First-principles data

- CrPSeS3 in C2/m: r2SCAN+rVV10 elastic constant (C44) 9.3 GPa, elastic constant (C55) 10.1 GPa, elastic constant (C66) 51.4 GPa, elastic constant (C15) 2.3 GPa, elastic constant (C25) 4.0 GPa, elastic constant (C35) -1.9 GPa
- La₄Zn₃Bi₈ in I4̄2m: r2SCAN+rVV10 interband ε2 (3 eV) 21, interband ε2 (5 eV) 6.6